* triclinic ordered PbAs0.25P0.75 [P-1]: r2SCAN's bands fitted to HSE06's (with spin-orbit coupling) band gap used in the calculation (HSE06 with spin-orbit coupling) 0.82 eV
* tetragonal silver cadmium indium selenide AgCd2InSe4 [I-42m], temperature: 300: Boltzmann equation in PET-MAD, on a structure that the potential relaxed and DFT didn't average phonon thermal conductivity at room temperature from Boltzmann transport with an ML potential 1.19 W/(m·K), lattice thermal conductivity along the most conductive direction at room temperature from the Boltzmann transport equation with a machine-learned potential 1.19 W/(m·K), lowest directional lattice thermal conductivity at room temperature from the Boltzmann transport equation with a machine-learning interatomic potential 1.18 W/(m·K), ratio of maximum to minimum directional lattice thermal conductivity at room temperature from the Boltzmann transport equation with a machine learning interatomic potential 1.00, isotropic average of κ_l at room temperature in the absence of isotopic disorder (MLFF-based Boltzmann transport calculation) 1.19 W/(m·K), average fractional linewidth Γ/ω at room temperature from the phonon BTE with an ML potential 4.44 %
* tetragonal zinc aluminum tin antimonide ZnAl2SnSb4 [I-42m]: r2SCAN calculated density 4.94 g/cc, energy above the convex hull of competing phases 4 meV per atom, atomisation energy per atom 2.95 eV atom⁻¹
* AgBS2 [Ima2]: r2SCAN+rVV10 average volume per atom 17.1 Å^3/atom
* hexagonal niobium tungsten sulfide NbWS4 [P-6m2]: r2SCAN absolute reflectance anisotropy between polarizations at 633 nm 12 points
* hexagonal Tc (technetium) [P6_3/mmc]: r2SCAN TD-DFT optical penetration depth δ_p at λ = 30.4 nm 14.6 nm, TD-DFT optical penetration depth δ_p at λ = 58.4 nm 4.1 nm, reflectance at a wavelength of 30.4 nm from time-dependent density functional theory 0.73 %, reflectance at a wavelength of 58.4 nm from time-dependent density functional theory 42.2 %
* triclinic Ge4MoN14Th4Ti (110) [P1]: r2SCAN surface energy per unit area 1.62 J/m^2
* trigonal palladium hafnium sulfide Pd2HfS6 [P-3m1]: r2SCAN+rVV10 G 22 GPa, modulus of elasticity 55 GPa
* rhombohedral silver magnesium cadmium selenide Ag2Mg2CdSe4 (11-26) [R-3m]: r2SCAN+rVV10 (remark: perhaps lowered by a distortion) surface energy per unit area 0.66 J/m^2
* BaCdTi2O6 [Fm-3m], (211) surface: r2SCAN (remark: perhaps lowered by a distortion) surface energy per unit area 1.52 J/m^2
* orthorhombic Al2As2SZn [Cmc2_1]: HSE06 average volume per atom 21.9 Å^3/atom
* tetragonal ordered Ga0.2Al0.8N (100) [I-4m2]: r2SCAN VBM depth below vacuum 5.68 eV
* tetragonal INSeSnTh [P4/nmm]: HSE06 calculated smallest direct band-gap energy E_g,dir 1.17 eV, calculated density 6.23 g/cc, energy above the convex hull of competing phases 35 meV per atom
* rhombohedral SiI2 (silicon diiodide) [R-3m], (01-18) facet: r2SCAN+D4 (remark: perhaps lowered by a distortion) surface energy per unit area 0.15 J/m^2
* ScTi4C5 [I4/m]: r2SCAN G 161 GPa, modulus of elasticity 393 GPa
* triclinic Fe3MgNa4O16P4 [P-1]: r2SCAN+U (remark: the magnetic order is undecided) magnetization M 0.14 Bohr magnetons per atom
* monoclinic lead hafnium molybdenum oxide Pb4HfMo3O15 [P2_1]: r2SCAN+U bulk modulus B_0 40 GPa
* rhombohedral HgTiO3 (mercury titanate) [R-3c]: r2SCAN r2SCAN electronic dielectric constant 7.57
* orthorhombic copper platinum oxide CuPtO2 [Pmmm]: r2SCAN+U G 29 GPa, modulus of elasticity 83 GPa
* orthorhombic yttrium aluminum carbide Y3AlC3 [Pnma]: HSE06 calculated smallest direct band-gap energy E_g,dir 0.56 eV
* orthorhombic NiO2 (nickel(IV) oxide) [Pnnm]: r2SCAN calculated density 5.89 g/cc, atomisation energy per atom 4.23 eV atom⁻¹, density of states at the Fermi level 0.21 per eV per atom
* cubic F4OTa2 [Im-3m]: r2SCAN E_f -2.77 eV atom⁻¹
* monoclinic strontium lanthanum oxide Sr3La4O9 (110) [Cc]: r2SCAN surface energy per unit area 0.98 J/m^2
* cubic barium zinc tin germanide Ba4Zn4Sn18Ge [I-43m]: r2SCAN E_f -0.33 eV atom⁻¹